Calculations on Mo on Zn's site in zinc-blende ZnS (F-43m) with hybrid DFT (HSE06) (remark: less sure for a partly filled d or f shell; the host's gap may be too narrow) yield a transition level above valence band (+2/+1) of 1.12 eV, a transition level below conduction band (+2/+1) of 2.25 eV, a transition level above valence band (+1/0) of 1.97 eV, a transition level below conduction band (+1/0) of 1.41 eV, a transition level above valence band (0/-1) of 3.03 eV and a transition level below conduction band (0/-1) of 0.34 eV.